Simulation summary

Crystal & Space group & Theory & Result \\
\hline
PdY4SeS2 & P2/m & r²SCAN & ħω_p (intraband, unscreened) 3.09 eV; lowest of the three principal unscreened plasma energies 2.78 eV; first (lowest) plasmon energy 12.71 eV; −Re(ε)/Im(ε) at a wavelength of 633 nm 0.01; solar absorptivity of the opaque material 51 %; visible light transmittance of a 10 nm film 47 % \\
ThAgSn & P63/mmc & r²SCAN & ħω_p (intraband, unscreened) 2.82 eV; lowest of the three principal unscreened plasma energies 2.16 eV; first (lowest) plasmon energy 13.52 eV; solar absorptivity of the opaque material 46 %; visible light transmittance of a 10 nm film 24 %; hyperbolic bandwidth 0.00 eV \\
Ca2CuZn intermetallic & P4/mmm & r²SCAN & ħω_p (intraband, unscreened) 6.09 eV; lowest of the three principal unscreened plasma energies 5.88 eV; first (lowest) plasmon energy 11.26 eV; −Re(ε)/Im(ε) at a wavelength of 633 nm 0.58; solar absorptivity of the opaque material 30 %; visible light transmittance of a 10 nm film 50 % \\
BaRh6Si4 (barium rhodium silicide) & P-6m2 & r²SCAN & ħω_p (intraband, unscreened) 3.09 eV; lowest of the three principal unscreened plasma energies 2.97 eV; first (lowest) plasmon energy 20.47 eV; solar absorptivity of the opaque material 45 %; visible light transmittance of a 10 nm film 20 %; hyperbolic bandwidth 0.00 eV \\